Simulation summary

With r2SCAN+rVV10, we obtain for CsAg₂PS₄ (C2/c) a net spin moment of 0.00 μ_B/atom.
With r2SCAN+D4, we obtain for LaBiOSe2 (P4/nmm) a net spin moment of 0.00 μ_B/atom.
With r2SCAN, we obtain for Ca3RhPt2Cd3 (P-62m) a net spin moment of 0.00 μ_B/atom.
Calculations on the lithium nickel silicide Li₆NiSi₂ (P3m1) with r2SCAN yield a net spin moment of 0.00 μ_B/atom.
With r2SCAN+rVV10, we obtain for K2TeI2Cl4 (Pnnm) a net spin moment of 0.00 μ_B/atom.
With r2SCAN+rVV10, we obtain for the cobalt zirconium chloride CoZrCl₇ (C2/m) a net spin moment of 0.00 μ_B/atom.
With PBEsol, we obtain for intermetallic Li₂Ga₃ (P4/mbm) a net spin moment of 0.00 μ_B/atom.
Calculations on mullite-type Bi₂Ga₄O₉ with r2SCAN yield a net spin moment of 0.00 μ_B/atom.